First-principles data

orthorhombic In5Pd4Sr2 (space group No. 69)
functional: DFT (r2SCAN)
n(Pd 4d) per atom summed over filled states: 9.4
occupied Pd 4d band centre relative to E_F: -2.90 eV
n(In 5s) per atom summed over filled states: 1.2
occupied In 5s band centre relative to E_F: -5.86 eV
n(In 5p) per atom summed over filled states: 2.3
occupied In 5p band centre relative to E_F: -2.76 eV

tetragonal BaCu2InS4 (space group No. 121)
functional: DFT (r2SCAN)
n(In 5p) per atom summed over filled states: 1.6
n(S 3p) per atom summed over filled states: 4.9
occupied S 3p band centre relative to E_F: -2.98 eV

trigonal Ba5Ga6H2 (space group No. 165)
functional: DFT (r2SCAN)
n(Ba 5p) per atom summed over filled states: 6.0
Ba 5p-band center vs. VBM (occupied states): -13.97 eV
n(Ga 4s) per atom summed over filled states: 1.3
Ga 4s-band center vs. VBM (occupied states): -5.32 eV
n(Ga 4p) per atom summed over filled states: 2.5
Ga 4p-band center vs. VBM (occupied states): -2.11 eV

trigonal AlO6WY (space group No. 163)
functional: DFT (r2SCAN)
n(Y 4d) per atom summed over filled states: 1.0
Y 4d-band center vs. VBM (occupied states): -2.72 eV
n(Al 3p) per atom summed over filled states: 0.6
Al 3p-band center vs. VBM (occupied states): -3.67 eV
n(W 5d) per atom summed over filled states: 3.0
W 5d-band center vs. VBM (occupied states): -4.17 eV

rhombohedral Nd3Pt4 (space group No. 148)
functional: DFT (r2SCAN)
n(Nd 5d) per atom summed over filled states: 2.1
occupied Nd 5d band centre relative to E_F: -3.12 eV
n(Pt 5d) per atom summed over filled states: 9.0
occupied Pt 5d band centre relative to E_F: -3.15 eV

hexagonal N3RhSr3 (space group No. 176)
functional: DFT (r2SCAN)
n(Rh 4d) per atom summed over filled states: 7.4
occupied Rh 4d band centre relative to E_F: -3.91 eV
n(N 2p) per atom summed over filled states: 4.4
occupied N 2p band centre relative to E_F: -3.10 eV

trigonal BaO6PuSc (space group No. 163)
functional: r²SCAN+U
n(Pu 5f) per atom summed over filled states: 4.7
Pu 5f-band center vs. VBM (occupied states): -1.84 eV
n(O 2p) per atom summed over filled states: 4.7
O 2p-band center vs. VBM (occupied states): -2.00 eV

rhombohedral F6PTl (space group No. 148)
functional: DFT (r2SCAN)
n(Tl 6s) per atom summed over filled states: 2.0
Tl 6s-band center vs. VBM (occupied states): -0.66 eV
n(Tl 6p) per atom summed over filled states: 0.3
Tl 6p-band center vs. VBM (occupied states): -3.64 eV
n(P 3p) per atom summed over filled states: 0.8
P 3p-band center vs. VBM (occupied states): -6.16 eV